First-principles data

- Sc2NiH9 in Immm, orthorhombic: r2SCAN average volume per atom 6.4 Å^3/atom
- LiAlTe2 in Pna21: r2SCAN average volume per atom 30.3 Å^3/atom
- CsSiF5 in Pnma, orthorhombic: r2SCAN average volume per atom 16.2 Å^3/atom
- NbTeCl in Pnma, orthorhombic: HSEsol average volume per atom 24.8 Å^3/atom
- Cu2SnO2 in P2_1/c, monoclinic: r2SCAN average volume per atom 13.7 Å^3/atom
- TlCdI2Cl in Pmc2_1, orthorhombic: r²SCAN+rVV10 average volume per atom 36.0 Å^3/atom
- CaZnAl in P6_3/mmc, hexagonal: r2SCAN average volume per atom 21.8 Å^3/atom
- OH2I2Cl in C2, monoclinic: r²SCAN+D4 average volume per atom 23.5 Å^3/atom
- Na2InBi in P4/mmm, tetragonal: r2SCAN average volume per atom 27.0 Å^3/atom
- Tl7Fe2F11 in C2/m, monoclinic: r²SCAN+U average volume per atom 18.2 Å^3/atom
- Cr2VO3Cl3 in Pmmn: PBE average volume per atom 18.4 Å^3/atom
- CeMg2Hg in P4/nmm: r2SCAN average volume per atom 25.2 Å^3/atom